DFT results

[HSE06 hybrid DFT] polar Pca2₁ phase of ZrO2 with 12.5 cat.% Ga and F on 6.25% of anion sites, zero stress, single Zr28Ga4O60F4 SQS, single domain, axis 1 ∥ long axis, axis 3 ∥ P (fluorite reference) (remark: not checked against measurements): stress-form piezoelectric constant (e31) = -1.44 C/m², stress-form piezoelectric constant (e32) = -1.04 C/m², stress-form piezoelectric constant (e15) = 0.29 C/m², stress-form piezoelectric constant (e24) = 0.83 C/m²
[RPBE] a single Ru adatom on Cu(100) with Sb in a quarter of its top layer (remark: the same calculation in r2SCAN+rVV10 missed its lab check on metal adatoms; the adatom is metastable, as it's lower once it enters or rearranges the surface; the added element's arrangement is assumed): E_ads (vs. isolated atom, negative = bound) = -2.954 eV
[optB88-vdW//rev-vdW-DF2] CH2NH(ads) → CHNH(ads) + H(ads) on Al-terminated θ-phase CuAl2(001) (remark: not checked against measurements): ΔE of reaction with adsorbates at infinite separation = 0.82 eV
[DFT-LDA] tetragonal (P42/nmc) HfO2 with Ca on 3.12% of the cation sites and compensating vacancies on 1.56% of the O sites, clamped to the polar phase's (001) plane at -3% biaxial strain, in its own lowest orientation, one quasi-random Hf31CaO63 cell (remark: the same calculation in r2SCAN+rVV10 missed its lab check): relative energy with respect to the ferroelectric Pca2_1 film = 16.5 meV per formula unit
[r2SCAN meta-GGA] B substituting for Si at the coincidence interface of B20 CoSi(001) with Ta-terminated WC-type TaN(0001), preferred site, area per solute 1.54 nm², surface cell ratio 8:21, relative rotation 0°, residual TaN strain -0.5% / -1.5% (remark: an idealized interface, with no sites tried inside the TaN; the host has moments that may be an artifact; the interface was relaxed in a higher electronic state): closest B-Co separation at the solute atom = 1.97 Å, closest B-Si separation at the solute atom = 2.32 Å, closest B-Ta separation at the solute atom = 2.46 Å, net Bader charge of the B solute = -0.39 e, m_Hirshfeld of the B solute = 0.00 μ_B, B solute Voronoi volume = 9.3 Å^3
[r2SCAN+rVV10] o-ZrO2 (Pca2₁, polar) with 1.56% of O sites vacant and uncompensated, +2% biaxially strained single-domain (001) film, Zr32O63 cell, axes 1 and 3 along the long axis and the fluorite-referenced polarization, respectively (remark: not checked against measurements): C44 = 82 GPa, C55 = 73 GPa, C66 = 104 GPa
[rev-vdW-DF2] CH3CH2CH2CH3 adsorbate on Ru(10-15) (remark: this method missed its lab check): adsorption energy ΔE_ads (exothermic negative) = -0.80 eV, formation energy relative to CH4(g) and H2(g) = 1.16 eV
[DD-PBE0 on HSE06 geometries] gallium arsenide (GaAs), Ga-site vacancy neighboring an interstitial H atom, charge 0, spin 1, about Cs symmetry, nucleus: As with 3 Ga at 2.44 to 2.46 Å, with the most spin, mean of 2 alike (remark: the ground state is unsure; the isotropic part lacks core polarization): ⁷⁵As isotropic hyperfine coupling constant a_iso = 117 MHz, ⁷⁵As anisotropic hyperfine constant b (A∥ = a + 2b) = 59.1 MHz
[GGA-PBEsol] rutile-structured TiO2 with In-for-Ti and F-for-O substitutions (1 and 1, respectively, per 8-f.u. supercell), lowest-energy configuration in the search, zero-stress geometry, symmetry Cm, a ≤ b along the parent rutile axes (remark: not checked against measurements; the cell is polar, so this may be a frozen ferroelectric's response; undoped rutile TiO2 comes out much too soft; includes local shifts around the defects): ionic polarization calculated from formal charges = 5.5 μC cm⁻²
[r2SCAN+rVV10] cristobalite-like GeSe2 (space group I-42d), Mo on Ge's site (remark: this charge state isn't settled): Bader charge on Mo for defect charge state q = 0 = 1.22 e, Bader charge on Mo for defect charge state q = -2 = 1.22 e
[r2SCAN meta-GGA] gallium nitride (GaN), P incorporated on the Ga sublattice, charge +2, C3v symmetry, local vibrational mode: the 2nd highest of 5, mainly a stretch of N-P, degenerate: harmonic wavenumber ν̃ = 794 cm^-1, harmonic vibrational frequency with one ¹⁴N atom 1.70 Å from the defect's P replaced by ¹⁵N = 779 cm^-1
[r2SCAN+rVV10] H-passivated Si(110), neutral S atom on Si's site, 1.25 nm² simulation cell (remark: this method missed its lab check): E_seg(6→2), negative = favourable = 0.12 eV, energy change on moving the atom from the sixth layer to the third layer = 0.06 eV, E_seg(6→4), negative = favourable = 0.00 eV, segregation energy from the sixth atomic layer to the top atomic layer, with that site's H gone to the gas as ½ H2 (negative if favourable) = -1.24 eV
[ωB97M-V//ωB97X-D3(BJ)] gaseous Ni(EtCp)F, name: (ethylcyclopentadienyl)fluoronickel (remark: spin-contaminated): C 2p component of the MO emptied upon vertical ionization = 84 %, Ni 3d component of the MO emptied upon vertical ionization = 9 %, root-mean-square radius of the orbital emptied on vertical ionisation = 1.9 Å
[r2SCAN-D4//ωB97X-D3(BJ)] gas-phase dissociative electron attachment e⁻ + Se(NH2)(NEtMe) → Se(NH2) + NEtMe⁻ (remark: not checked against measurements): minimum energy thermochemically required for the reaction at 0 K = 1.20 eV
[r2SCAN+rVV10] AsH3 adsorbed on the hydroxylated anatase TiO2 (001) surface (4.7 terminal OH nm⁻²), molecular adsorption, coverage 0.78 nm⁻² (remark: the real surface's reconstruction is left out): shortest non-bonded adsorbate As to surface H distance = 2.40 Å, largest change in As-H bond length on adsorption = -0.009 Å
[HSE06 hybrid DFT] β-silicon nitride, Ir incorporated on the Si sublattice, using elemental reference phases for the atomic chemical potentials (remark: an unsure finite-size correction; a hybrid suits this metal reservoir poorly; not checked against measurements): defect formation energy of the -5 charge state for EF at the valence band edge = 27.90 eV
[r2SCAN+rVV10 on rescaled rev-vdW-DF2 geometries] H diffusing outward at the Al(111) surface, θ_H = 2.0 nm⁻², IS: lowest subsurface minimum at depth ≤ 2.15 Å, FS: lowest on-surface minimum: Ea (overall, without ZPE) = 0.11 eV
[PBE0-D3(BJ)/SMD//B3LYP-D4] Ge–Si bond breaking mediated by two HF in the SiGe model compound GeH2(SiH3)-SiH3 in water, adduct-free direct pathway, 1 M etchant as a preformed complex, 3 added explicit waters (remark: this method missed its lab check): Gibbs free energy of the reactant complex relative to the separated reactants at 25 °C = 29.5 kJ/mol, free-energy barrier from the separated reactants at 25 °C for forming Ge–F and breaking Ge–Si with 4 H transfers = 181.7 kJ/mol, ΔG(separated reactants → product complex) at 25 °C = 40.7 kJ/mol
[r2SCAN-D4//ωB97X-D3(BJ)] gas-phase ion-pair formation e⁻ + BCl2(dmp) → BCl2⁻ + dmp⁺ (rearranged) + e⁻, dmp: 3-dimethylaminopropyl (remark: not checked against measurements): minimum energy thermochemically required for the reaction at 0 K = 8.98 eV
[HSE06 (relaxed in HSE06)] Cl interstitial in an amorphous In-Zn mixed oxide (In:Zn = 1:1 by moles of metal), at a site where it rests at charge -1 as a chloride ion, with Cl bonded to In at 2.59 Å, Zn at 2.73 Å, Zn at 2.74 Å, In at 2.85 Å, Fermi level at the conduction band minimum, against ½Cl2 (remark: a learned potential made the glass; not checked against measurements; one site in one model): defect formation energy E^f[X^q] for q = -1 = -0.56 eV
[HSE06 ΔSCF on r2SCAN geometries] reduced-density amorphous InGaZnO4 (ρ = 4.75 g cm⁻³), O atom (neighbours Zn at 1.94 Å (which has 4 O), In at 2.04 Å (5 O), In at 2.20 Å (3 O); 3.68 Å from the defect) at an O vacancy holding one H (charge -1; as H on metal; the missing O was bonded to 2 In and 1 Ga; nearest metals Ga at 1.7 Å, In at 1.9 Å, Ga at 3.3 Å, Zn at 3.6 Å and In at 3.7 Å) (remark: not checked against measurements; a learned potential made the glass; it may ionize in a larger cell; metals trap two of the electrons, and in HSE06 such forms are almost never as stable as charge +1; without the cell's charged background, about 0.2 eV higher per unit of positive charge): O 1s chemical shift in binding energy, referenced to the average of all O sites in the defect-free film = -1.44 eV
[CCSD(T)//ωB97X-D3(BJ)] gas-phase dissociative ionization e⁻ + Y(OMe)2 → Y(OMe) + OCH3⁺ (rearranged) + 2 e⁻ (remark: not checked against measurements): minimum energy thermochemically required for the reaction at 0 K = 11.50 eV
[ωB97M-V//ωB97X-D3(BJ)] gaseous TiCl2Br2, name: dibromodichlorotitanium: Br 4p component of the MO emptied upon vertical ionization = 92 %, Cl 3p component of the MO emptied upon vertical ionization = 7 %, root-mean-square radius of the orbital emptied on vertical ionisation = 2.3 Å
[LC-ωPBE-D3(BJ)/SMD//B3LYP-D4] oxidation by aqueous HOCl of the Si–Si bond in silicon modeled as a Si(SiH3)F2–SiH3 cluster, 3 extra explicit H2O, [etchant] = 1 M, multistep oxidation pathway (remark: this method missed its lab check; in ωB97M-V/SMD it lies below a neighboring minimum, so is no barrier from that side): Gibbs free energy of the first transition state (Si-O bond formation and H transfer) relative to the separated reactants at 25 °C = 27.5 kJ/mol